AlB2-type ZrB2 [P6/mmm] / optB88-vdW//rev-vdW-DF2 (remark: not checked against measurements) / E_form -1.0 eV per atom [expt.: formation enthalpy = -324 kJ/mol (298 K)]
amorphous Al2O3, one Kr atom, at one cell's lowest site, centred 2.25 Å from the nearest atom of the undisturbed glass, closest contact Kr to O 2.58 Å / PBE0-D3(BJ) on r2SCAN+rVV10 geometries (remark: not checked against measurements; a learned potential made the glass) / E_sol (vs. free gas, < 0 if bound) 1.60 eV
CHOH adsorbed on Si-terminated Mo3Si(110) / rev-vdW-DF2 (remark: this method missed its lab check) / reaction energy to form it from the gases CH4, H2O and H2 1.47 eV
polar orthorhombic (Pca21) HfO2 with Sc on 12.5% of the cation sites and compensating vacancies on 3.12% of the O sites, (001) film at -2% biaxial strain, one quasi-random Hf28Sc4O62 cell / DFT-PBEsol (remark: not checked against measurements) / mean static k value at fixed strain 21.4 / out-of-plane static relative permittivity of the film, strain-clamped 24.0 / ⟨ε_∞⟩ 5.09 / static relative permittivity ε_r along the long axis a at constant strain 18.9 / static dielectric constant along b at fixed strain 21.3 / static dielectric constant along the polar c axis at fixed strain 24.0
WSi2 [I4/mmm], free-standing [110] nanowire (d = 0.95 nm), 24-atom W8Si16 repeat unit / RPBE on rescaled r2SCAN geometries (remark: not checked against measurements; partly reconstructed from the ideal cut) / energy per atom relative to the bulk crystal at 0 K 0.782 eV per atom / excess energy per unit nominal surface area at 0 K 2.17 J m⁻²
clean Cu(111), bis(ethylcyclopentadienyl)ruthenium adsorbed on a full inhibitor layer of methanethiol (bound by MeSH → CH3S* + ½ H2; 6.1 per nm²), less one molecule per cell,, surface cell area 1.48 nm², p = 10 Pa / transition-state theory on rev-vdW-DF2//r2SCAN+rVV10 (remark: not checked against measurements; the inhibitors move aside, over an unknown barrier; with estimated vibrations) / log₁₀ of the equilibrium fractional surface coverage of the undissociated molecule at 250 °C, reactions excluded -8.2
a-SiO2 (4.1 OH/nm²), reaction O-H* + Hf(OiPr)4 → O-Hf(OiPr)3* + iPrOH (Hf(OiPr)4 = tetraisopropoxohafnium), surface cell area 1.45 nm², p = 10 Pa / transition-state theory on optB88-vdW//r2SCAN+rVV10 (remark: not checked against measurements; one patch of a glass that a learned potential made; the slab has a lower form) / activation energy from the local Arrhenius slope for gaseous product desorption at 250 °C 0.91 eV / log10 of the rate coefficient for desorption of the gaseous product in s⁻¹ at 250 °C 8.9
low-density amorphous InGaZnO4 (4.75 g/cm³), O atom (bonded to 2 In and 1 Ga; 3.63 Å from the defect) at an O vacancy (charge +2; the missing O was bonded to 3 In; nearest metals In at 2.4 Å, In at 2.6 Å, In at 2.9 Å, Zn at 3.1 Å and In at 4.0 Å) / LAK on r2SCAN geometries (remark: such values missed their lab check; a learned potential made the glass; the sign means little, as η is near 1) / ¹⁷O quadrupolar coupling constant C_Q -3.86 MHz
breakdown of Rh(CH3)F5 already adsorbed on Al/Rh-terminated RhAl(110) into RhF5* and CH3* / RPBE//rev-vdW-DF2 (remark: this method puts whole depositions too far uphill) / energy change of the surface reaction, each species adsorbed on its own -0.92 eV
ZnTe [F-43m], silicon-on-zinc substitution / DD-RSH-CAM (remark: a charge may not be stable) / lowest stable defect charge state -2 e
perovskite CaTiO3 with 3 Hf for Ti in 8 formula units, one quasi-random cell, stress-free, space group P1, pseudocubic axes a ≤ b ≤ c / r2SCAN+rVV10 (remark: this method missed its lab check; the cell is polar, so this may be a frozen ferroelectric's response) / ω_soft (E ∥ a) 106 cm⁻¹ / soft-mode frequency (E ∥ b) 216 cm⁻¹ / soft-mode wavenumber along c 84 cm⁻¹ / relative weight of the soft mode in the phonon part of the permittivity (E ∥ a) 0.20 / b-axis soft-mode contribution normalized to the b-axis ionic dielectric constant 0.17 / fraction of the c-axis ionic permittivity due to the soft mode 0.31
the reaction Ru(dmbd)(CO)3* → Ru(CO)3* + dmbd* on Ru/Si-terminated CsCl-type RuSi(110), dmbd: 2,3-dimethylbutadiene / rev-vdW-DF2 (remark: this method puts whole depositions too far uphill) / energy change of the surface reaction, each species adsorbed on its own -1.80 eV